{"compound": "Sc2TaNbO8", "space_group": "P2", "system": "neutral Nb interstitial, 24-atom cell", "method": "DFT-LDA", "net spin magnetic moment per cell [μ_B]": 1, "maximum local spin moment [μ_B]": 0.503}
{"compound": "KEuSiS4", "space_group": "P21/m, no. 11", "method": "GGA-PBEsol", "near-Fermi-level density of states (DOS, window half-width ≈ 0.4 eV) [states/eV per atom]": 1.190, "spin polarization near EF [%]": 88.16, "maximum local spin moment [μ_B]": 6.465}
{"compound": "Ta2WSe2Te4", "space_group": "P3m1, no. 156", "system": "neutral Ta-on-Te antisite defect (site 3 of 4), 36-atom supercell, elemental reference states", "method": "HSE06 hybrid DFT", "remark": "doubtful: it includes the strain energy of another functional's geometry", "formation energy E_f [eV]": 2.54}
{"compound": "Ga2GeBi", "space_group": "I-42d, no. 122", "method": "DFT-LDA", "near-Fermi-level density of states (DOS, window half-width ≈ 0.4 eV) [states/eV per atom]": 0.481}
{"compound": "CoTeBr", "space_group": "C2/m, no. 12", "system": "2D sheet, layer count 2", "method": "optPBE-vdW", "E_vac − E_CBM [eV]": 4.63}
{"compound": "(10-10) SrSiV2O8 surface", "space_group": "P-3, no. 147", "system": "9.2 Å thick layer", "method": "HISS", "calculated min. direct gap [eV]": 5.400}
{"compound": "Hf5Si3", "space_group": "P63/mcm, no. 193", "system": "Fe incorporated on the Hf sublattice (15-fold site), substituted fraction x = 1/20", "method": "r2SCAN meta-GGA", "cell parameter a [Å]": 7.834, "c [Å]": 5.490, "mean dopant-site bond length (CN = 15) [Å]": 3.144, "volume change per atom [%]": -0.919}
{"compound": "Mo2CoRh5", "space_group": "Amm2, no. 38", "method": "MACE-MPA-0 (machine-learned potential)", "volume per atom [Å³/atom]": 13.9}
{"compound": "UPtIn", "space_group": "P-62m", "system": "(10-10) surface, 12.6 Å film", "method": "GGA-PBEsol", "E_surf [J/m2]": 1.58}
{"compound": "(001) NaScGe2O6 surface", "space_group": "C2/c, no. 15", "system": "8.0 Å thick layer", "method": "HSE06 hybrid DFT", "calculated E_gap [eV]": 3.46}
{"compound": "(110) TaCoCuAl surface", "space_group": "F-43m, no. 216", "system": "6.3 Å thick layer", "method": "optB86b-vdW", "E_vac − EF [eV]": 4.69}
{"compound": "Pd2Se3", "system": "neutral Se-on-Pd antisite defect in a sheet, periodic cell with 20 atoms", "method": "HSE06 hybrid DFT", "calculated largest energy gap near the Fermi level [eV]": 1.017, "calculated occupied-unoccupied gap [eV]": 1.017}
{"compound": "Sr8Sn4PO15", "space_group": "Cmm2, no. 35", "method": "SCAN0", "remark": "doubtful", "calculated largest energy gap near the Fermi level [eV]": 1.867}
{"compound": "ordered Sr0.75Ca0.25Al2", "space_group": "P3m1, no. 156", "system": "neutral Al vacancy (site 1 of 4), periodic cell with 36 atoms", "method": "GGA-PBEsol", "near-Fermi-level density of states (DOS, window half-width ≈ 0.4 eV) [states/eV per atom]": 0.499}
{"compound": "copper(III) fluoride (CuF3)", "space_group": "Im-3, no. 204", "system": "Cd incorporated on the Cu sublattice, substituted fraction x = 1/8", "method": "r2SCAN meta-GGA", "cell parameter a [Å]": 7.403, "mean dopant-site bond length (CN = 6) [Å]": 2.144, "volume change per atom [%]": 4.636}
{"compound": "(010) Pb6Se5 surface", "space_group": "C2/m, no. 12", "system": "19.0 Å thick layer", "method": "r2SCAN meta-GGA", "near-Fermi-level density of states (DOS, window half-width ≈ 0.2 eV) [states/eV per atom]": 0.247}